Simulation summary

r2SCAN run on LaTi2Ni2 (I4/mmm) finished: average Bader charge of La = 1.20 e, average Bader charge of Ti = 1.06 e, average Bader charge of Ni = -1.66 e
r2SCAN+rVV10 run on C8H7BrN2 (P21/c) finished: average Bader charge of C = 0.27 e, average Bader charge of H = 0.08 e, average Bader charge of N = -1.31 e, average Bader charge of Br = -0.08 e